chalcopyrite-type CuPN₂, +1.6% (100) biaxial strain | HSE06 | effective mass of electrons 0.38 m0
orthorhombic TaMoCo₃Al₃ [Pmm2] | r2SCAN | DOS near EF (about ±0.2 eV) 0.475 states/eV per atom | DOS spin polarization near EF 12.00 % | largest atomic spin magnetic moment 1.889 μB
C12H4F4Cl2O2 [P-1], at 4 GPa | LDA | calculated minimum direct energy gap 0.917 eV
Fe4Co8Al3Si [Pm-3m] | PET-OMat-S (machine-learned potential) | Hill shear modulus 96.53 GPa | polycrystalline Young's modulus (Hill) 250.1 GPa | C11 277.5 GPa | C12 166.6 GPa | C44 139.9 GPa | isotropic Poisson ratio (VRH) 0.295
scheelite-type CaSeO₄, lattice parameters set to CaMoO₄ values | r2SCAN (remark: doubtful) | orientationally averaged effective hole mass (harmonic average) 6.368 m0
CdMnSe2 [Cm], +1.6% biaxial strain in the (001) plane, other dimensions held | mBJ | net magnetic moment μ 0.00 μB per atom
monoclinic Ge₇C₃ [Cm] | PBEsol (remark: doubtful) | DOS near EF (about ±0.2 eV) 0.128 states/eV per atom
monoclinic In₂Al₂Se₃Te [Pm] | r²SCAN+D3(BJ) (remark: doubtful: it includes the strain energy of another functional's geometry) | heat of formation -0.67 eV per atom
monoclinic Hg₃Zn₃Se₄Te₂ [Cm], +0.8% (100) biaxial strain | HSE06 | longest Te bond length in the first coordination shell 2.800 Å | out-of-plane strain ε⊥ for the (100) orientation -0.835 %
tetragonal FeRh₄AgGa₂ [P4/mmm] | PET-OMat-S (machine-learned potential) | Hill shear modulus 61.42 GPa | polycrystalline Young's modulus (Hill) 165.2 GPa | C11 278.0 GPa | C12 103.8 GPa | C13 155.6 GPa | C33 214.0 GPa
monoclinic H₃PO₄ [Cm] | r²SCAN+D3(BJ) | effective mass of electrons 0.50 m0
ScAuAg [I4mm] | LDA | V/N 17.4 Å^3/atom
monoclinic In₄CuO₇ [C2/m] | PBEsol | bulk modulus B 110 GPa
tetragonal Fe₂CrCSn [P4/mmm] | rVV10 (remark: doubtful; without LO-TO splitting) | maximum zone-center phonon frequency (no LO-TO splitting) 602 cm-1
rhombohedral NiCo₂HfO₆ [R3], +2.4% (0001) biaxial strain | MACE-MPA-0 (machine-learned potential) | energy difference ΔE with respect to the unstrained lattice 9.846 meV atom⁻¹ | average in-plane stress (tensile positive) 6.238 GPa
monoclinic C₇H₁₀O₅ [P2₁] | DD-r²SCANH | calculated minimum direct energy gap 9.317 eV
monoclinic Ag₂CdSiS₃Te [Pc] | HSE06 | calculated band gap 2.03 eV
tetragonal NaAu₃ZrTe₄ [P4̄2m], -3.6% (100) biaxial strain | LDA | effective mass of electrons 0.31 m0
ZnTiF6 [P-31c] | r2SCAN | effective mass of electrons 4.53 m0
cubic MgYCu₄ [F4̄3m] | PET-MAD-S 1.6 (machine-learned potential) | bulk modulus B 87 GPa
orthorhombic Ca₂MnSe₃ [Cmcm], spin-polarized, FM | PBEsol | net magnetic moment μ 0.83 μB per atom
orthorhombic In₃AlO₆ [Cmc2₁] | MACE-MPA-0 (machine-learned potential) (remark: without LO-TO splitting) | maximum zone-center phonon frequency (no LO-TO splitting) 736 cm-1
C3Si7 [Cm] | PET-OMat-S (machine-learned potential) | Hill shear modulus 91.72 GPa | polycrystalline Young's modulus (Hill) 224.1 GPa | isotropic Poisson ratio (VRH) 0.222 | hardness (Vickers, empirical estimate) 13.85 GPa | polycrystalline longitudinal sound velocity 9.552 km s⁻¹ | transverse wave speed cT in a polycrystalline solid 5.713 km s⁻¹
Y2Hf2Ni3 [R-3m], on the lattice of Y2Hf2Ir3 | PBEsol | DOS near EF (about ±0.2 eV) 0.809 states/eV per atom